Ge dangling bond with two Ge and one O back bonds near the Ge(001)/SiO2 interface, 0.6 Å into the Ge from interface 1, total charge 0, reaction: Ge• + HCl → Ge-Cl + H; LC-ωPBE (remark: one path at one site in one model; a route with other bond changes is lower; the released atom ends up bonded, not free; an end point may not be fully relaxed; may include a change elsewhere in the stack; more than one step, with one saddle converged; not checked against measurements); energy of the transition state relative to the neutral dangling bond alone and HCl in the gas 2.24 eV
As dangling bond (back-bonded to two Ga and one In) near the Al2O3/In0.5Ga0.5As(110) interface, 1.0 Å into the In0.5Ga0.5As from interface 1, the upper (110) face of In0.5Ga0.5As against Al2O3, total charge 0, reaction: among the atoms of As• + HCl, a step that breaks As-Ga, Al-O, Al-O, Al-O, Al-Cl and O-H and forms As-Cl, Ga-O, Al-O, Al-H, O-Al, Al-O and Al-H; HSE06 (remark: one path at one site in one model; a more direct path may be much lower; may include a change elsewhere in the stack; not checked against measurements); energy of the transition state relative to the neutral dangling bond alone and HCl in the gas 1.91 eV